DFT results

Formula; Space group; Case; Functional; Result
FeNbTe3; P2_1/m, monoclinic; -; r²SCAN+rVV10; "mass density 6.59 g cm⁻³; energy above the convex hull of competing phases 6 meV per atom; atomisation energy per atom 4.21 eV atom⁻¹"
CrRh5; Cmmm, orthorhombic; v_Rh^× defect, rhodium-rich environment; DFT-r2SCAN; defect formation enthalpy ΔHf 2.04 eV